PBEsol predicts that a cobalt-on-platinum substitution (Co_Pt) in Pt2Pd (I4/mmm) (1 out of 18) (remark: doubtful) has a total magnetic moment per cell of 4.238 Bohr magnetons.